DFT results

Q: What does B3LYP-D4/C-PCM with no outer waters give for H2SO3 (solvent: water) (singlet, protonated at O ×2; ligand, in any protonation state: sulfite)?
A: The d(O–H) of the most positively charged hydrogen is 0.982 Å and the zero-point energy is 83.1 kJ mol⁻¹.

Q: What does B3LYP-D4/C-PCM with no outer waters give for C7H5NO4 (solvent: water) (singlet, protonated at carboxyl O ×2; ligand, in any protonation state: dipicolinate)?
A: The d(O–H) of the most positively charged hydrogen is 0.976 Å and the zero-point energy is 309.1 kJ mol⁻¹.

Task: estimate the B3LYP-D4/C-PCM with no outer waters result for the [Ni(H2O)6]²⁺ complex in water (octahedral triplet, two unpaired electrons).
Answer: d(O–H) of the most positively charged hydrogen 0.972 Å, zero-point energy 390.5 kJ mol⁻¹, ν_sym(Ni–ligand) in the harmonic approximation 361 cm-1 and nickel coordination number (CN) 6

Q: What does B3LYP-D4/C-PCM with no outer waters give for [Cu(H2NSO3)(H2O)3]⁰(aq) (roughly tetrahedral, singlet, ligand bound by 1 amide N; ligand, in any protonation state: sulfamate)?
A: The d(O–H) of the most positively charged hydrogen is 0.971 Å, the zero-point energy is 300.6 kJ mol⁻¹ and the copper coordination number (CN) is 4.

Q: What does B3LYP-D4/C-PCM with no outer waters give for [Co(C3H6NO2)(H2O)4]⁺ dissolved in water (octahedral, quartet, ligand bound by 1 amine N and 1 carboxyl O; ligand, in any protonation state: β-alaninate)?
A: The d(O–H) of the most positively charged hydrogen is 0.971 Å, the zero-point energy is 515.9 kJ mol⁻¹ and the cobalt coordination number (CN) is 6.

Q: What does B3LYP-D4/C-PCM with no outer waters give for [AlF5(H2O)]2− in water (octahedral coordination, spin singlet)?
A: The d(O–H) of the most positively charged hydrogen is 0.971 Å, the zero-point energy is 91.3 kJ mol⁻¹ and the aluminum coordination number (CN) is 6.

Task: estimate the B3LYP-D4/C-PCM with no outer waters result for [In(C4H4O5)(H2O)3]⁺ dissolved in water (octahedral, singlet, ligand bound by 1 alcohol OH and 2 carboxyl O, protonated at coordinated alcohol O; ligand, in any protonation state: L-malate).
Answer: d(O–H) of the most positively charged hydrogen 0.974 Å, zero-point energy 425.3 kJ mol⁻¹ and indium coordination number (CN) 6

Task: estimate the B3LYP-D4/C-PCM with no outer waters result for the [TaF4(OH)2]⁻ anion in water (octahedral coordination, spin singlet).
Answer: d(O–H) of the most positively charged hydrogen 0.968 Å, zero-point energy 83.9 kJ mol⁻¹ and tantalum coordination number (CN) 6